Computed values

Formula & Case & Functional & Remark & Result \\
\hline
interstitial Cl in amorphous In-Ga-Zn-O with an In:Ga:Zn atomic ratio of 3:2:1 & vs. ½Cl$_{2}$, Fermi level set to the CB edge, relaxed site structure for q = -1: twofold-coordinated chloride, r(Cl–Ga) = 2.33 Å and r(Cl–In) = 2.79 Å & HISS & a learned potential made the glass; not checked against measurements; one site in one model & charged-state formation energy (q = -1) -1.76 eV \\
a single Ir adatom on Ir(111) with Ni in a quarter of its top layer & - & PBEsol & the added element's arrangement is assumed & nearest-neighbor Ir distance at the saddle point of the minimum-barrier hop 2.38 Å; height above the topmost atom of the clean surface at the saddle point of the lowest-barrier hop 1.87 Å; Bader charge at the transition state for the most favourable hop -0.12 e; size of the adatom's Hirshfeld spin moment at the activated state of the easiest hop 0.26 μB \\
O interstitial at the asymmetric Σ17 (1 -5 5)/(-7 -1 1) grain boundary in bcc Mo (misorientation 61.9°) & 60 sites prescreened with a machine-learned potential, this one at rank 45 from the most stable, 0.71 solute atoms per square nanometre & PBEsol & not checked against measurements & segregation energy relative to the most stable bulk Mo site (negative = bound) -0.49 eV \\
otherwise H-terminated Si(001)-(2×1) & reaction Ge2H6(g) → GeH3* + GeH3* (dissociative adsorption) at the two atoms of one dimer (bare Ge and bare Ge), slab model with a 2.36 nm² lateral cell & transition-state theory on r2SCAN+rVV10 & this method missed its lab check on barriers & log10 k (s⁻¹) for barrier crossing from the adsorbed state, 800 °C 9.2; log10 k (s⁻¹) for barrier crossing from the adsorbed state, 1000 °C 9.6 \\
zinc-blende GaAs & Li interstitial, charge +1, atom: Li with 4 As at 2.50 Å and 6 Ga at 2.89 Å, part of the defect & PBEsol ΔSCF on r2SCAN geometries & such values missed their lab check, which had only other elements; one k-point can split like atoms by about 0.3 eV; less sure, as charge may have moved towards the hole & Li 1s core-level binding energy shift relative to substitutional Li on the Ga site in charge state -2 2.76 eV \\
single Cu adatom on Ru(0001) with 0.25 ML Pd substituted into the top layer & - & transition-state theory on RPBE with r2SCAN+rVV10's prefactor & not checked against measurements; the added element's arrangement is assumed & adatom hop rate per path along the easy diffusion direction at 25 °C 3.2e+07 s⁻¹; adatom hop rate per path along the easy diffusion direction at 100 °C 3e+08 s⁻¹; adatom hop rate per path along the easy diffusion direction at 250 °C 3.7e+09 s⁻¹; adatom hop rate per path along the easy diffusion direction at 400 °C 1.5e+10 s⁻¹ \\
amorphous HfO2 with 6.7 OH per nm² & reaction HfCl4 → HfCl3* + Cl* at a full inhibitor layer of butanethiol (bound by BuSH + OH* → C4H9S* + H2O; 3.3 per nm²), 1.19 nm² cell, gas at 10 Pa & transition-state theory on HSE06-D3(BJ)//r2SCAN+rVV10 & not checked against measurements; an unconfirmed saddle; one patch of a glass that a learned potential made; the product can fall back, so it assumes a further step that takes 1 s; with estimated vibrations & log10 of the net turnover frequency in s⁻¹ at 150 °C, neglecting competing reactions -8.3; log10 of the net turnover frequency in s⁻¹ at 250 °C, neglecting competing reactions -6.6; log10 of the net turnover frequency in s⁻¹ at 350 °C, neglecting competing reactions -6.1 \\
gaseous MgS⁻ & doublet, anion of: magnesium monosulfide & ωB97X-D3(BJ) & - & d(Mg–S) 2.197 Å \\
a-SiO$_{2}$ surface with OH coverage of 4.1 nm⁻² & etch step (*O)2Si(OH)2 + H2O(g) + H2O(g) → (*O)Si(OH)3 + *OH + H2O(g) (H2O breaking the Si-O back bond, with a second H2O as the proton's relay; once the site has reacted with 1 H2O), Si site, reactant r(Si-O) = 1.61, 1.63, 1.63, 1.63 Å, rupture of the 1.63 Å bond, A$_{cell}$ = 1.45 nm² & HSE06-D3(BJ)//r2SCAN+rVV10 with a ωB97M-V cluster correction & not checked against measurements; one patch of a glass that a learned potential made; one site of one small amorphous model; the surface is metastable, as it has a lower form & co-adsorption energy of the two reactant molecules (negative if bound) -1.32 eV; ΔE$_{rxn}$ with reactants and products at infinite separation -0.23 eV; reaction energy from separated reactants to adsorbed products -0.72 eV; E$_{des}$ of the gaseous product 0.49 eV \\
B-doped 3C-SiC (F-43m, 4.5×10²⁰ cm⁻³, 0.926% of Si sites substituted) & neutral dopants arranged periodically, fixed undoped r2SCAN cell, without spin-orbit interaction & LAK on r2SCAN geometries & not checked against measurements & M$_{rms}$·V$_{cell}$ for dopant scattering of holes (q = 0.48 Å⁻¹, states 0.05 eV from E$_{v}$) 57 eV Å³ \\
aqueous etch step in which H2O, aided by the F⁻ ion, breaks the Si-O bond of the SiO$_{2}$ model cluster Si(OH)F$_{2}$-OSiH$_{3}$ & explicit solvation by 3 further H2O, 1 mol dm⁻³ etchant, by an associative mechanism & ωB97M-V/SMD//B3LYP-D4 & this method missed its lab check & gas-phase electronic contribution to ΔG‡ at 25 °C 83.5 kJ mol⁻¹; implicit solvation contribution to the free energy barrier at 25 °C -18.2 kJ mol⁻¹; ZPE part of the Gibbs barrier (25 °C) -4.6 kJ mol⁻¹; thermal correction to ΔH‡ at 25 °C (ZPE not included) -2.2 kJ mol⁻¹; contribution of the entropy of activation to ΔG‡ at 25 °C (−TΔS‡) 2.6 kJ mol⁻¹ \\
clean (001) surface of silicon with 2×1 periodicity & reaction GeH4(g) → GeH3* + H* (dissociative adsorption) at neighbouring atoms of two dimers in one row (bare Si and bare Si), slab model with a 2.36 nm² lateral cell & r2SCAN+rVV10 & other bonds change too; the product isn't quite the equation's & zero-point vibrational contribution to the energy of reaction, with the separated reactants as the zero of energy and the product as the final state 0.03 eV \\